crystal & space group & case & method & remark & result \\
\hline
ZnTe & F-43m & N on Te's site next to interstitial H & HSE06 & the host may rearrange around N_Te–H_i(-2) & metastable transition level above valence band (-1/-2) 1.75 eV; metastable transition level below conduction band (-1/-2) 0.49 eV \\
ZnGaInO₄ & P2/m & W–N complex (WIn–NO), ordered alloy phase & r2SCAN & N_O–W_In(+5) is lower with its parts further apart; the host may rearrange around N_O–W_In(+5); N_O–W_In(+5) may not be converged & metastable transition level above valence band (+6/+5) -1.11 eV; metastable transition level above valence band (+5/+4) -0.40 eV \\
monoclinic HfO₂ & P2₁/c & Nb–C complex (NbHf–CO) & r2SCAN & C_O–Nb_Hf(+5) may not be converged & metastable transition level above valence band (+6/+5) 0.42 eV \\
Si₂N₂O & Cmc2₁ & substitutional P on the Si site (PSi) & PBE0 & - & metastable transition level above valence band (-1/-2) 6.76 eV \\
hafnon (HfSiO₄) & - & H–B complex (Hᵢ–B(Si)) & HSE06 & - & metastable transition level above valence band (0/-1) 6.83 eV; metastable transition level below conduction band (0/-1) 0.41 eV; metastable transition level above valence band (-1/-2) 4.69 eV; metastable transition level below conduction band (-1/-2) 2.55 eV \\
beta-Ga2O3 & C2/m & N on O's site next to Si on Ga's site & r2SCAN & - & metastable transition level above valence band (+4/+3) -0.01 eV \\
beta-Si₃N₄ & P6₃/m & Si–C complex (SiN–CN) & HSE06 & the host may rearrange around C_N–Si_N(+4); C_N–Si_N(+4) may not be converged & metastable transition level above valence band (+4/+3) 0.08 eV; metastable transition level below conduction band (+4/+3) 5.69 eV \\
A-La₂O₃ & - & H–Zr complex (Hᵢ–Zr(La)) & HSE06 & - & metastable transition level above valence band (+2/+1) 4.54 eV; metastable transition level below conduction band (+2/+1) 0.77 eV; metastable transition level above valence band (+1/0) 2.18 eV; metastable transition level below conduction band (+1/0) 3.13 eV; metastable transition level above valence band (0/-1) 4.94 eV; metastable transition level below conduction band (0/-1) 0.37 eV \\
cubic In₂O₃ & - & vacancy–Ti complex (VIn–TiIn) & HSE06 & the host may rearrange around Ti_In–v_In(+1) & metastable transition level above valence band (+1/0) 1.86 eV; metastable transition level below conduction band (+1/0) 0.75 eV \\
sapphire (Al₂O₃) & - & O–Y complex (Oᵢ–Y(Al)) & r2SCAN & - & metastable transition level above valence band (0/-1) 3.25 eV \\
quartz (SiO₂) & P3₂21 & S–Hf complex (SO–HfSi) & r2SCAN & - & metastable transition level above valence band (0/-1) 6.34 eV \\
ordered Hf₀.₅Zr₀.₅O₂ & Pc & vacancy–W complex (VHf–WHf), ordered alloy phase & r2SCAN & some electrons of W_Hf–v_Hf(-7) may be the host's own; W_Hf–v_Hf(-7) may not be converged; W_Hf–v_Hf can rearrange into a lower defect; a level of W_Hf–v_Hf may be missing & metastable transition level above valence band (-6/-7) 4.44 eV \\